Computed values

A neutral vanadium-on-aluminum antisite defect in monoclinic VAl<sub>2</sub>Cl<sub>8</sub> [C2/c] (44-atom cell) was studied in r²SCAN+D3(BJ), where its total spin moment m<sub>s</sub> of the cell equals 14 μB and its maximum local spin moment equals 2.607 μB.

A neutral Cl interstitial in Na2ScTlCl6 [R3] (40-atom cell) was studied in r2SCAN, where its total spin moment m<sub>s</sub> of the cell equals 1 μB and its maximum local spin moment equals 0.264 μB.

Within r²SCAN+D3(BJ), zinc incorporated on the aluminum sublattice (ZnAl) in cubic Fr<sub>2</sub>TlAlF<sub>6</sub> [Fm-3m] (1 in 4) (remark: doubtful) is found to have a total spin moment m<sub>s</sub> of the cell of 0.250 μB and a maximum local spin moment of 0.029 μB.

Within r²SCAN+rVV10, a neutral Co-on-Si antisite in Sr2RhCoSi2 [P-4m2] (24-atom cell) (remark: doubtful) is found to have a total spin moment m<sub>s</sub> of the cell of 3.746 μB.